Simulation summary

DFT (PBEsol) predicts that CdGeCS (Pmm2) has a bulk modulus of 99 GPa. MACE-MPA-0+D3(BJ) (machine-learned potential) gives Na2TaNbO6 (R3) a bulk modulus of 82 GPa. hybrid DFT (HSE06) gives ZnZrO3 (R3c) a calculated smallest direct gap of 5.342 eV. PBE+D3(BJ) predicts that WZrS2Te2 (P-6m2) (on the lattice of WMoS2Te2) has a mean distance to the nearest neighbour of 2.664 Å and a mean distance from the Zr site to its 6 nearest neighbours of 2.893 Å.